| compound | space group | case | theory | remark | result |
|---|---|---|---|---|---|
| Se2 Te1 | C2 | hydrogen interstitial | r2SCAN+rVV10, against HSE06's band edges | - | defect's donor level, below the conduction-band bottom 0.58 eV; defect's acceptor level, above the valence-band top 0.74 eV; defect's deepest level, from the nearer band edge 0.58 eV; formation energy of interstitial H⁺ at the valence-band top, from H2 gas 0.96 eV |
| niningerite (MgS) | - | substitutional copper on the magnesium site | r2SCAN, against HSE06's band edges | - | defect's donor level, below the conduction-band bottom 3.09 eV; defect's acceptor level, above the valence-band top 1.56 eV; depth of Cu's deepest level 1.56 eV |
| Cu1 Hg2 I1 Te2 | Cmc2_1 | hydrogen interstitial | r2SCAN+rVV10, against HSE06's band edges | - | defect's donor level, below the conduction-band bottom 0.29 eV; defect's acceptor level, above the valence-band top 0.71 eV; defect's deepest level, from the nearer band edge 0.29 eV; formation energy of interstitial H⁺ at the valence-band top 1.17 eV |
| Cu2BeSnSe4 | I-4 | interstitial H | r2SCAN+rVV10, against HSE06's band edges | - | defect's donor level, below the conduction-band bottom 0.22 eV; defect's acceptor level, above the valence-band top 1.01 eV; defect's deepest level, from the nearer band edge 0.22 eV; formation energy of interstitial H⁺ at the valence-band top 1.11 eV |
| Be1 N2 Si1 | P4_12_12 | copper interstitial | r2SCAN, against HSE06's band edges | - | defect's donor level, below the conduction-band bottom 1.42 eV; defect's deepest level, from the nearer band edge 1.42 eV; defect's acceptor level, above the valence-band top 4.97 eV |
| TiSi2O6 | C2/c | Ta on Ti's site | r2SCAN, against HSE06's band edges | - | defect's donor level, below the conduction-band bottom 1.29 eV; defect's deepest level, from the nearer band edge 1.29 eV |
| CaFe2O4-type MgAl2O4 | - | fluorine interstitial | r2SCAN, against HSE06's band edges | - | defect's donor level, below the conduction-band bottom 4.77 eV; defect's acceptor level, above the valence-band top 2.37 eV; defect's deepest level, from the nearer band edge 2.37 eV |
| K2 Li2 S5 Zn3 | I-4 | substitutional phosphorus on the sulfur site | r2SCAN, against HSE06's band edges | - | defect's donor level, below the conduction-band bottom 3.19 eV; defect's acceptor level, above the valence-band top 1.43 eV; defect's deepest level, from the nearer band edge 1.43 eV |
| Ag3 Se1 Ta1 Te3 | R3m | hydrogen interstitial | r2SCAN, against HSE06's band edges | - | defect's donor level, below the conduction-band bottom 1.39 eV; defect's acceptor level, above the valence-band top 0.70 eV; defect's deepest level, from the nearer band edge 0.70 eV; formation energy of interstitial H⁺ at the valence-band top 1.55 eV |
| orthorhombic ZnSiN2 | - | substitutional germanium on the nitrogen site | r2SCAN+rVV10, against HSE06's band edges | - | defect's donor level, below the conduction-band bottom 2.77 eV; defect's acceptor level, above the valence-band top 2.96 eV; defect's deepest level, from the nearer band edge 2.14 eV; peak of the defect's emission 2.46 eV; defect's classical barrier to capture 3.07 eV |
| Cd1 Cu2 Se4 Si1 | I-42m | hydrogen interstitial | r2SCAN, against HSE06's band edges | - | defect's donor level, below the conduction-band bottom 0.61 eV; defect's acceptor level, above the valence-band top 0.91 eV; defect's deepest level, from the nearer band edge 0.61 eV; formation energy of interstitial H⁺ at the valence-band top 1.02 eV |
| Cu1 Hg1 In1 Mg1 Te4 | I-4 | hydrogen interstitial | r2SCAN, against HSE06's band edges | - | defect's donor level, below the conduction-band bottom 0.29 eV; defect's acceptor level, above the valence-band top 0.92 eV; defect's deepest level, from the nearer band edge 0.29 eV; formation energy of interstitial H⁺ at the valence-band top 0.98 eV |
| Ge1 Li2 S4 Sr1 | I-42m | substitutional gallium on the germanium site | r2SCAN, against HSE06's band edges | - | defect's donor level, below the conduction-band bottom 2.74 eV; dopant acceptor level above the valence-band top 0.65 eV; defect's deepest level, from the nearer band edge 0.65 eV |
| akimotoite (MgSiO3) | R-3 | chlorine interstitial | r2SCAN, against HSE06's band edges | - | defect's donor level, below the conduction-band bottom 4.00 eV; defect's deepest level, from the nearer band edge 4.00 eV |
| KCuMgTe2 | P3m1 | interstitial H | r2SCAN, against HSE06's band edges | - | defect's donor level, below the conduction-band bottom 1.59 eV; defect's acceptor level, above the valence-band top 0.32 eV; defect's deepest level, from the nearer band edge 0.32 eV; formation energy of interstitial H⁺ at the valence-band top 1.31 eV |
| Ga1 In2 N3 | Cm | substitutional oxygen on the nitrogen site | a hydrogen-like model (on r2SCAN's band mass) | a hydrogen-like estimate | defect's donor level, below the conduction-band bottom 0.01 eV; defect's deepest level, from the nearer band edge 0.01 eV |
| Cd2 I1 Sb1 | I-42d | hydrogen interstitial | r2SCAN+rVV10, against HSE06's band edges | - | defect's donor level, below the conduction-band bottom 0.43 eV; defect's acceptor level, above the valence-band top 1.02 eV; defect's deepest level, from the nearer band edge 0.43 eV; formation energy of interstitial H⁺ at the valence-band top 0.63 eV |
| Cd2 Hg1 S2 Se1 | Cmc2_1 | hydrogen interstitial | a hydrogen-like model (on r2SCAN's band mass) | a hydrogen-like estimate | defect's donor level, below the conduction-band bottom 0.01 eV; defect's deepest level, from the nearer band edge 0.01 eV |
| ordered In0.25Al0.75Sb | Pmn2_1 | hydrogen interstitial | r2SCAN, against HSE06's band edges | - | defect's donor level, below the conduction-band bottom 0.91 eV; defect's acceptor level, above the valence-band top 0.46 eV; defect's deepest level, from the nearer band edge 0.46 eV; formation energy of interstitial H⁺ at the valence-band top 1.46 eV |
| MgZnTeSe | P3m1 | interstitial H | r2SCAN, against HSE06's band edges | - | defect's donor level, below the conduction-band bottom 1.45 eV; defect's acceptor level, above the valence-band top 0.80 eV; defect's deepest level, from the nearer band edge 0.80 eV; formation energy of interstitial H⁺ at the valence-band top 1.24 eV |
| Mg4Al6O12S | I-43m | S vacancy | r2SCAN, against HSE06's band edges | - | defect's donor level, below the conduction-band bottom 2.03 eV; defect's deepest level, from the nearer band edge 2.75 eV |
| I1 La2 O3 Te1 Y1 | P4/nmm | hydrogen interstitial | r2SCAN+rVV10, against HSE06's band edges | - | defect's donor level, below the conduction-band bottom 1.61 eV; defect's acceptor level, above the valence-band top 1.29 eV; defect's deepest level, from the nearer band edge 1.29 eV; formation energy of interstitial H⁺ at the valence-band top 0.53 eV |
| Ga1 Re1 Si1 | Fdd2 | hydrogen interstitial | a hydrogen-like model (on r2SCAN+rVV10's band mass) | a hydrogen-like estimate | defect's donor level, below the conduction-band bottom 0.00 eV; defect's deepest level, from the nearer band edge 0.00 eV |
| Ca1 In2 O4 | Fd-3m | hydrogen interstitial | a hydrogen-like model (on r2SCAN's band mass) | a hydrogen-like estimate | defect's donor level, below the conduction-band bottom 0.05 eV; defect's deepest level, from the nearer band edge 0.05 eV |
| Ba1 H12 Ir2 La2 Te1 | C2/m | substitutional calcium on the lanthanum site | r2SCAN, against HSE06's band edges | - | defect's donor level, below the conduction-band bottom 2.29 eV; dopant acceptor level above the valence-band top 0.09 eV; defect's deepest level, from the nearer band edge 0.09 eV |
| In1 Sc1 Te3 | Pnma | hydrogen interstitial | r2SCAN, against HSE06's band edges | - | defect's donor level, below the conduction-band bottom 0.84 eV; defect's acceptor level, above the valence-band top 0.83 eV; defect's deepest level, from the nearer band edge 0.83 eV; formation energy of interstitial H⁺ at the valence-band top 1.04 eV |
| Hf1 O2 S2 Zr1 | P2_1 | substitutional nitrogen on the oxygen site | r2SCAN, against HSE06's band edges | - | defect's donor level, below the conduction-band bottom 2.70 eV; defect's acceptor level, above the valence-band top 0.93 eV; defect's deepest level, from the nearer band edge 0.93 eV; peak energy of the acceptor's emission 2.26 eV; defect's classical barrier to capture 2.14 eV |
| ordered Ga0.75Al0.25N | Pm | hydrogen interstitial | r2SCAN, against HSE06's band edges | - | defect's donor level, below the conduction-band bottom 0.97 eV; defect's deepest level, from the nearer band edge 0.97 eV; defect's acceptor level, above the valence-band top 2.75 eV; formation energy of interstitial H⁺ at the valence-band top 0.15 eV |
| Al1 Ba1 La1 O6 Ti1 | P4/nmm | sodium interstitial | r2SCAN, against HSE06's band edges | - | defect's donor level, below the conduction-band bottom 0.68 eV; defect's deepest level, from the nearer band edge 0.68 eV |
| Zn2SnGeN4 | Pmn21 | C on N's site | r2SCAN, against HSE06's band edges | - | defect's donor level, below the conduction-band bottom 1.63 eV; defect's deepest level, from the nearer band edge 0.57 eV; dopant acceptor level above the valence-band top 1.36 eV |
| Ag2AlBSe4 | I-4 | interstitial H | r2SCAN, against HSE06's band edges | - | defect's donor level, below the conduction-band bottom 1.44 eV; defect's deepest level, from the nearer band edge 0.93 eV; defect's acceptor level, above the valence-band top 0.93 eV; formation energy of interstitial H⁺ at the valence-band top 0.74 eV |
| MoSeBr | F-43m | interstitial H | r2SCAN+rVV10, against HSE06's band edges | - | defect's donor level, below the conduction-band bottom 0.66 eV; defect's acceptor level, above the valence-band top 1.06 eV; defect's deepest level, from the nearer band edge 0.66 eV; formation energy of interstitial H⁺ at the valence-band top 1.20 eV |